1. a-In$_2$O$_3$, In atom (bonded to 5 O; to 4 O without the defect; 3.29 Å from the defect) at interstitial H (charge +1; as a hydroxyl; nearest metals In at 2.6 Å, In at 2.8 Å, In at 2.9 Å, In at 3.2 Å and In at 3.3 Å): HSE06 on r2SCAN geometries (remark: such values missed their lab check, which had only other elements; a learned potential made the glass; the sign means little, as η is near 1) ¹¹⁵In quadrupolar coupling constant C_Q 180 MHz
2. amorphous indium gallium zinc oxide with an atomic ratio of In:Ga:Zn = 4:2:3, In atom (bonded to 6 O; 2.71 Å from the defect) at interstitial H (charge -1; as a hydroxyl; nearest metals In at 2.6 Å, In at 2.7 Å, In at 2.8 Å, In at 2.8 Å and Zn at 3.1 Å): r2SCAN meta-GGA (remark: such values missed their lab check, which had only other elements; a learned potential made the glass; it may ionize in a larger cell; metals trap two of the electrons, and in HSE06 such forms are almost never as stable as charge +1; includes a lasting rearrangement of the glass) ¹¹⁵In quadrupolar coupling constant C_Q 70 MHz, asymmetry parameter of the nuclear quadrupole interaction 0.81
3. amorphous In-Ga oxide (In:Ga = 2:1), In atom (bonded to 6 O at 2.09 to 2.46 Å), defect-free, quenched sample 1: HSE06 on r2SCAN geometries (remark: such values missed their lab check, which had only other elements; a learned potential made the glass) ¹¹⁵In quadrupolar coupling constant C_Q 292 MHz
4. amorphous indium-zinc oxide (1:1 In:Zn), In atom (bonded to 6 O; 3.56 Å from the defect) at interstitial H (charge +1; as a hydroxyl; nearest metals Zn at 2.5 Å, In at 2.6 Å, In at 2.6 Å, Zn at 2.6 Å and Zn at 2.9 Å): HSE06 on r2SCAN geometries (remark: such values missed their lab check, which had only other elements; a learned potential made the glass; includes a lasting rearrangement of the glass; the sign means little, as η is near 1) ¹¹⁵In quadrupolar coupling constant C_Q -186 MHz